[transition-state theory on r2SCAN+rVV10] low-cristobalite SiO₂(101) with 4.9 single silanol groups per square nanometre, reaction O-H* + VCp2 → O-V(C5H5)* + CpH (first ligand exchange), 1.63 nm² supercell (remark: this method missed its lab check on barriers; a second program differs on some of this step's energies; the products lie above the transition state): lg(k/s⁻¹), adsorbed state → TS, at 100 °C = -0.4, lg(k/s⁻¹), adsorbed state → TS, at 200 °C = 2.4, lg(k/s⁻¹), adsorbed state → TS, at 300 °C = 4.1, lg(k/s⁻¹), adsorbed state → TS, at 400 °C = 5.4
[transition-state theory on r2SCAN+rVV10] OH/NH-terminated β-Si₃N₄(0001) (6.0 and 6.0 nm⁻², respectively), reaction O-H* + InMe3 → O-InMe2* + CH4 (first ligand exchange), cell area 1.50 nm² (remark: this method missed its lab check on barriers): log10(kf/s⁻¹) at 300 °C starting from the adsorbed pre-reaction complex = 9.0, log10(kf/s⁻¹) at 400 °C starting from the adsorbed pre-reaction complex = 9.7
[transition-state theory on RPBE//r2SCAN+rVV10] clean (111) surface of Pd, reaction CoCp(CO)2 → Co(C5H5)(CO)* + CO* (dissociative adsorption), 1.05 nm² supercell (remark: r2SCAN+rVV10 missed its lab check on barriers; its electronic state is in doubt): lg(k/s⁻¹), adsorbed state → TS, at 100 °C = 8.9, lg(k/s⁻¹), adsorbed state → TS, at 200 °C = 9.8, lg(k/s⁻¹), adsorbed state → TS, at 300 °C = 10.4, lg(k/s⁻¹), adsorbed state → TS, at 400 °C = 10.7
[transition-state theory on r2SCAN+rVV10] Ge(100)-(2×1) bearing one H and one SH per dimer, with the SH groups lined up along one side of the row, etch step (*Ge)2(*GeH)Ge(SH) + HF(g) + HF(g) → (*Ge)2(*GeH)GeF + HF(g) + H2S(g) (HF replacing SH, with a second HF as the proton's relay), site Ge starting with bonds to S at 2.26 Å and to Ge at 2.45, 2.46, 2.50 Å, 1.28 nm² cell (remark: this method missed its lab check on barriers; the products lie above the transition state): log10 of the rate coefficient in s⁻¹ for crossing the activation barrier from the adsorbed state, 25 °C = -2.9, log10 of the rate coefficient in s⁻¹ for crossing the activation barrier from the adsorbed state, 250 °C = 3.5, log10 of the rate coefficient in s⁻¹ for crossing the activation barrier from the adsorbed state, 600 °C = 6.9
[transition-state theory on HSE06-D3(BJ)//r2SCAN+rVV10] a-InGaZnO₄ surface with an areal OH density of 6.9 × 10¹⁴ cm⁻², reaction O-H* + HfCp(NMe2)3 → O-Hf(C5H5)(NMe2)2* + HNMe2 (first ligand exchange), cell area 1.16 nm² (remark: r2SCAN+rVV10 missed its lab check on barriers; a barrierless path may exist; a higher saddle may lie on the way; one patch of a glass that a learned potential made): log10(kf/s⁻¹) at 100 °C starting from the adsorbed pre-reaction complex = -4.6, log10(kf/s⁻¹) at 200 °C starting from the adsorbed pre-reaction complex = -1.3, log10(kf/s⁻¹) at 300 °C starting from the adsorbed pre-reaction complex = 0.8, log10(kf/s⁻¹) at 400 °C starting from the adsorbed pre-reaction complex = 2.3
[transition-state theory on r2SCAN+rVV10] hydroxylated rutile SnO₂(110) with 4.7 terminal and 4.7 bridging OH groups per nm², reaction OH* + HCOOH → O2CH* + H2O (surface group's replacement), 1.29 nm² supercell (remark: not checked against measurements; sensitive to the slab's thickness): lg(k/s⁻¹), adsorbed state → TS, at 300 °C = 3.3, lg(k/s⁻¹), adsorbed state → TS, at 400 °C = 4.6
[transition-state theory on r2SCAN+rVV10] hydroxylated (111) surface of bixbyite-type Y₂O₃, bearing 3.1 bridging OH groups per square nanometre, reaction O-H* + Y(MeCp)3 → O-Y(MeCp)2* + MeCpH (first ligand exchange), 1.94 nm² supercell (remark: this method missed its lab check on barriers; a higher saddle may lie on the way; the products lie above the transition state): lg(k/s⁻¹), adsorbed state → TS, at 100 °C = 0.0, lg(k/s⁻¹), adsorbed state → TS, at 200 °C = 2.8, lg(k/s⁻¹), adsorbed state → TS, at 300 °C = 4.6, lg(k/s⁻¹), adsorbed state → TS, at 400 °C = 5.8
[transition-state theory on HSE06-D3(BJ)//r2SCAN+rVV10] otherwise clean Si(001)-2×1 at ε∥ = +3.0%, reaction SiH3* → SiH2* + H* (decomposition of an adsorbed fragment; the group's H moves to a surface Si atom that is two bonds from its site) at the two atoms of one dimer (Si-SiH3 and Si-H), 2.51 nm² supercell (remark: r2SCAN+rVV10 missed its lab check on barriers; a bare dimer is flat rather than buckled in some state; a spin crossing wasn't calculated; on this stretched face a flat dimer may be lower; this method's largest rise lies between other states): log10[k(400 °C)/s⁻¹], starting from the first state of the path = 5.8, log10[k(600 °C)/s⁻¹], starting from the first state of the path = 7.3, log10[k(800 °C)/s⁻¹], starting from the first state of the path = 8.2, log10[k(1000 °C)/s⁻¹], starting from the first state of the path = 8.9